Computed values

Task: estimate the rev-vdW-DF2 result for the reaction of adsorbed cyclo[C(O)CHCH2CHCHCHCHCH] with adsorbed O to adsorbed cyclo[C(O)CCH2CHCHCHCHCH] and OH on Rh(100).
Answer: d_TS(C-H), breaking bond 1.49 angstrom, TS H···O distance (bond formation) 1.17 angstrom, absolute value of the transition-state imaginary frequency, frozen slab 1262 cm^-1, transition-state net Bader charge of the adsorbate -1.16 e and ZPE correction to the forward barrier -0.13 eV